At the DFT-LDA level, ordered Cu₂Si₀.₅Ge₀.₅S₂Te (Cm) (remark: doubtful: it includes the strain energy of another functional's geometry) shows an alloy formation enthalpy from the Imm2 parent compounds Cu₂GeS₂Te and Cu₂SiS₂Te of 1.317 meV/atom.